First-principles data

A C atom (in C11H24HfN3; bonded to 3 H and N; one of 6 alike) of reacted HfCp(NMe2)3 (turned into C11H24HfN3 (with H from the slab, on O)) on hydroxylated m-ZrO2(-111) slab with 4.5 bridge-bonded OH per nm² of surface (areal coverage of 0.75 per square nanometer) was studied in HSE06 ΔSCF on r²SCAN+rVV10 geometries (remark: not checked against measurements; other products may be lower), where its C 1s core-level shift relative to C bonded to 3 H and one N in gas-phase CpHf(NMe2)3 equals -0.70 eV.